- CuPt2NiAl4 (#47): optB88-vdW cell volume per atom 13.7 Å³/atom
- Mn3ZnF8 (#21), neutral fluorine-site vacancy (site 2 of 3), 36-site supercell, all Δμ = 0 relative to the elemental phases: DFT (PBEsol) (remark: not the ground state) E_f 5.16 eV
- Ti2Ni (#227), palladium replacing nickel, substitution level 1/8: r2SCAN meta-GGA density of states within about 0.4 eV of the Fermi energy 1.201 states/eV per atom
- Nb3Ru4In (#166), scandium replacing niobium (8-fold site), substitution level 1/12: r2SCAN meta-GGA density of states within about 0.4 eV of the Fermi energy 0.864 states/eV per atom
- CsCO (#139): HSE06 hybrid DFT calculated bandgap 3.57 eV
- Mo2RuNi (I4/mmm), (100) surface, 5.7 Å film: DFT-LDA (remark: doubtful: it includes the strain energy of another functional's geometry) E_surf 3.52 J/m²
- In3Ga2AsSb4 (#5), silicon replacing gallium (site 2 of 2), substitution level 1/6: optPBE-vdW (remark: doubtful) substitutional energy 1.11 eV
- Sc8SnGe3N2 (Amm2): r2SCAN meta-GGA average nearest-neighbor distance around Ge (CN = 9) 2.968 angstrom